{"formula": "Cs2AgCuBr4Cl2", "sg": "I4/mmm, tetragonal", "xc": "r2SCAN+U+rVV10", "plasma frequency ω_p [eV]": 0.69, "Fermi-surface rms average of v_F [×10⁵ m/s]": 2.54, "product of resistivity and mean free path [×10⁻¹⁶ Ω m²]": 299, "minimum plasma frequency [eV]": 0.31, "maximum plasma frequency [eV]": 0.81, "resistivity × MFP along the best axis [×10⁻¹⁶ Ω m²]": 227}
{"formula": "Ni2In-type MnCoSi", "sg": "P63/mmc", "xc": "r²SCAN", "plasma frequency ω_p [eV]": 3.53, "Fermi-surface rms average of v_F [×10⁵ m/s]": 3.63, "product of resistivity and mean free path [×10⁻¹⁶ Ω m²]": 17.6, "minimum plasma frequency [eV]": 1.37, "maximum plasma frequency [eV]": 4.22, "resistivity × MFP along the best axis [×10⁻¹⁶ Ω m²]": 12.7}
{"formula": "TaNbGaC", "sg": "P-3m1, trigonal", "xc": "r²SCAN", "plasma frequency ω_p [eV]": 4.69, "Fermi-surface rms average of v_F [×10⁵ m/s]": 5.58, "product of resistivity and mean free path [×10⁻¹⁶ Ω m²]": 13.7, "minimum plasma frequency [eV]": 2.69, "maximum plasma frequency [eV]": 5.42, "resistivity × MFP along the best axis [×10⁻¹⁶ Ω m²]": 10.5}
{"formula": "SrNiGaGe2", "sg": "I-4m2", "xc": "r²SCAN", "plasma frequency ω_p [eV]": 3.97, "Fermi-surface rms average of v_F [×10⁵ m/s]": 6.09, "product of resistivity and mean free path [×10⁻¹⁶ Ω m²]": 19.9, "minimum plasma frequency [eV]": 2.92, "maximum plasma frequency [eV]": 4.39, "resistivity × MFP along the best axis [×10⁻¹⁶ Ω m²]": 16.9}
{"formula": "Au2AlBi", "sg": "R-3m, rhombohedral", "xc": "r²SCAN", "plasma frequency ω_p [eV]": 7.47, "Fermi-surface rms average of v_F [×10⁵ m/s]": 11.4, "product of resistivity and mean free path [×10⁻¹⁶ Ω m²]": 10.2, "minimum plasma frequency [eV]": 7.09, "maximum plasma frequency [eV]": 8.18, "resistivity × MFP along the best axis [×10⁻¹⁶ Ω m²]": 8.79}
{"formula": "La3Ni2Cu2Si4", "sg": "Immm, orthorhombic", "xc": "r²SCAN", "plasma frequency ω_p [eV]": 3.20, "Fermi-surface rms average of v_F [×10⁵ m/s]": 3.36, "product of resistivity and mean free path [×10⁻¹⁶ Ω m²]": 17.4, "minimum plasma frequency [eV]": 2.56, "maximum plasma frequency [eV]": 3.69, "resistivity × MFP along the best axis [×10⁻¹⁶ Ω m²]": 13.5}
{"formula": "MgPd5Si", "sg": "P4/mmm, tetragonal", "xc": "r²SCAN", "plasma frequency ω_p [eV]": 5.26, "Fermi-surface rms average of v_F [×10⁵ m/s]": 7.37, "product of resistivity and mean free path [×10⁻¹⁶ Ω m²]": 13.8, "minimum plasma frequency [eV]": 4.88, "maximum plasma frequency [eV]": 5.94, "resistivity × MFP along the best axis [×10⁻¹⁶ Ω m²]": 10.6}
{"formula": "Nb3CrMn8", "sg": "Cm", "xc": "r²SCAN", "plasma frequency ω_p [eV]": 1.82, "Fermi-surface rms average of v_F [×10⁵ m/s]": 1.78, "product of resistivity and mean free path [×10⁻¹⁶ Ω m²]": 29.0, "minimum plasma frequency [eV]": 1.48, "maximum plasma frequency [eV]": 1.97, "resistivity × MFP along the best axis [×10⁻¹⁶ Ω m²]": 25.2}
{"formula": "La2Ir4GeP3", "sg": "P-4m2, tetragonal", "xc": "r²SCAN", "plasma frequency ω_p [eV]": 3.48, "Fermi-surface rms average of v_F [×10⁵ m/s]": 3.81, "product of resistivity and mean free path [×10⁻¹⁶ Ω m²]": 17.3, "minimum plasma frequency [eV]": 2.14, "maximum plasma frequency [eV]": 3.98, "resistivity × MFP along the best axis [×10⁻¹⁶ Ω m²]": 13.6}
{"formula": "YMnGa2", "sg": "Cmcm, orthorhombic", "xc": "r²SCAN", "plasma frequency ω_p [eV]": 3.49, "Fermi-surface rms average of v_F [×10⁵ m/s]": 4.20, "product of resistivity and mean free path [×10⁻¹⁶ Ω m²]": 19.1, "minimum plasma frequency [eV]": 3.27, "maximum plasma frequency [eV]": 3.80, "resistivity × MFP along the best axis [×10⁻¹⁶ Ω m²]": 14.8}
{"formula": "Hf2Ga2Al", "sg": "C2/m", "xc": "r²SCAN", "plasma frequency ω_p [eV]": 3.44, "Fermi-surface rms average of v_F [×10⁵ m/s]": 4.45, "product of resistivity and mean free path [×10⁻¹⁶ Ω m²]": 19.6, "minimum plasma frequency [eV]": 2.70, "maximum plasma frequency [eV]": 4.23, "resistivity × MFP along the best axis [×10⁻¹⁶ Ω m²]": 13.5}
{"formula": "rock-salt ThC", "sg": "Fm-3m", "xc": "r²SCAN", "plasma frequency ω_p [eV]": 3.40, "Fermi-surface rms average of v_F [×10⁵ m/s]": 4.71, "product of resistivity and mean free path [×10⁻¹⁶ Ω m²]": 20.5}
{"formula": "PdGeSb", "sg": "P2_1/c, monoclinic", "xc": "r²SCAN", "plasma frequency ω_p [eV]": 2.09, "Fermi-surface rms average of v_F [×10⁵ m/s]": 5.20, "product of resistivity and mean free path [×10⁻¹⁶ Ω m²]": 64.7, "minimum plasma frequency [eV]": 1.92, "maximum plasma frequency [eV]": 2.18, "resistivity × MFP along the best axis [×10⁻¹⁶ Ω m²]": 57.5}
{"formula": "Ti3Ni2Pd2As4", "sg": "Pm, monoclinic", "xc": "r²SCAN", "plasma frequency ω_p [eV]": 1.02, "Fermi-surface rms average of v_F [×10⁵ m/s]": 2.02, "product of resistivity and mean free path [×10⁻¹⁶ Ω m²]": 102, "minimum plasma frequency [eV]": 0.80, "maximum plasma frequency [eV]": 1.16, "resistivity × MFP along the best axis [×10⁻¹⁶ Ω m²]": 83.1}
{"formula": "NiRh3Ir3", "sg": "P63/m", "xc": "r²SCAN", "plasma frequency ω_p [eV]": 3.72, "Fermi-surface rms average of v_F [×10⁵ m/s]": 2.38, "product of resistivity and mean free path [×10⁻¹⁶ Ω m²]": 9.57, "minimum plasma frequency [eV]": 2.83, "maximum plasma frequency [eV]": 5.06, "resistivity × MFP along the best axis [×10⁻¹⁶ Ω m²]": 5.42}
{"formula": "CeZn2", "sg": "Imma, orthorhombic", "xc": "r²SCAN", "plasma frequency ω_p [eV]": 2.66, "Fermi-surface rms average of v_F [×10⁵ m/s]": 2.35, "product of resistivity and mean free path [×10⁻¹⁶ Ω m²]": 18.2, "minimum plasma frequency [eV]": 2.57, "maximum plasma frequency [eV]": 2.71, "resistivity × MFP along the best axis [×10⁻¹⁶ Ω m²]": 17.4}